## C6H18O8P2Zn in #15
r2SCAN+rVV10 results
effective hole mass along a direction tilted 32° from the normal to the a–b plane: 0.53 m0
mh* at 11° from [10−1]: 16 m0

## C8H12N6O6 in #14
r2SCAN+rVV10 results
mh* along a: 1.7 m0

## Ba4AgGaS6 in P21/c
r2SCAN+rVV10 results
hole effective mass along the b axis: 6.9 m0
mh* (3° from c): 8.3 m0
m* of holes at 3° from the normal to (100): 19 m0

## Fe2OF3 in #38
r2SCAN+U results
mh* along a: 2.6 m0

## AlNdH6 in #166
DFT (r2SCAN) results
hole effective mass in the ab plane: 0.80 m0
mh* (∥ c): 0.93 m0

## Na4BeN6H12 in #43
DFT (r2SCAN) results
mh* along a: 3.9 m0
hole effective mass along the b axis: 11 m0
mh* (∥ c): 42 m0

## IrBaF6 in #148
DFT (r2SCAN) results
hole effective mass in the ab plane: 26 m0
mh* (∥ c): 18 m0

## TiNpRbO5 in #15
DFT (r2SCAN) results
m* of holes at 12° from the normal to (100): 3.1 m0
hole effective mass along the b axis: 8.6 m0
mh* (12° from c): 12 m0

## PuO2H2Br in #11
DFT (r2SCAN) results
hole effective mass along the b axis: 36 m0

## YLaSe3 in #59
r2SCAN+rVV10 results
hole effective mass along the b axis: 0.20 m0
mh* along a: 3.4 m0
mh* (∥ c): 5.9 m0

## Li3CmI6 in C2
r2SCAN+rVV10 results
m* of holes at 9° from the normal to (100): 1.1 m0
mh* (9° from c): 1.4 m0
hole effective mass along the b axis: 1.5 m0

## K3SbBr2F6 in C2/m
DFT (r2SCAN) results
hole effective mass along the b axis: 1.9 m0
mh* (∥ c): 7.4 m0